Computed values

When TaIr2Al5 in I4/mmm is calculated with MS-PBEl, the volume per atom is 15 Å3/atom.

When LuSc2InN4 in P2/m is calculated with GGA-PBEsol, the compression modulus is 196 GPa.

When tungsten ditelluride in P6_3mc is calculated with r2SCAN+rVV10, the density ρ is 9.504 g/cm³, the mean nearest-neighbor separation is 2.736 angstrom, the lattice parameter along the a axis is 3.527 angstrom, the lattice parameter c is 14.24 angstrom and the mean bond length between the W site and its 6 nearest neighbours is 2.736 angstrom. Experimentally, WTe2 (orthorhombic, Pmn21) has a density of 9.43 g/cm³ (298 K).

We ran GGA-PBEsol on Tl2CdPbS4 in I-42m and found that its volume per atom is 25 Å3/atom.